{"compound": "V2CSi", "space_group": "R-3m, no. 166", "method": "PBEsol", "density of electronic states g(E) within roughly 0.2 eV on either side of the Fermi level [states/eV per atom]": 0.971, "mean carrier speed at the Fermi energy [10⁵ m/s]": 2.861}
{"compound": "Hf3C2N(001) surface", "space_group": "Immm, no. 71", "system": "19.4 Å film", "method": "PBEsol", "density of electronic states g(E) within roughly 0.2 eV on either side of the Fermi level [states/eV per atom]": 0.255}
{"compound": "CaAl2Si2", "space_group": "P-3m1", "method": "PBE", "density of electronic states g(E) within roughly 0.2 eV on either side of the Fermi level [states/eV per atom]": 0.136}
{"compound": "ScTaAl2", "space_group": "Pmn21", "system": "(100) surface, 5.7 Å film", "method": "PBEsol", "density of electronic states g(E) within roughly 0.2 eV on either side of the Fermi level [states/eV per atom]": 0.895}